First-principles data

Formula  Space group  System  Functional  Result  expt.
hexagonal close-packed Zr(112̄0) surface  -  8.0 Å thin film  r2SCAN  surface energy 1.75 J/m2  Zr (α (hcp), P63/mmc): mean surface energy = 1.9 J/m²
hexagonal PtAu(112̄0) surface  #187  4.2 Å thin film  PBEsol  theoretical band gap 0.00 eV  bulk Au0.5Pt0.5 (alloy): band gap = 0 eV (metallic, no gap)